Formula  Symmetry  Case  Functional  Work function φ [eV]
Ir4Si5  P21/m  (100) surface  DFT (r2SCAN)  4.65
(021)-oriented monoclinic Pd5Li6As surface  C2/m, monoclinic  -  DFT (r2SCAN)  4.08
(001)-oriented orthorhombic CdPtSc surface  Cmcm, orthorhombic  -  DFT (r2SCAN)  4.04
(121)-oriented tetragonal W4YC4 surface  I4/m, tetragonal  -  DFT (r2SCAN)  4.40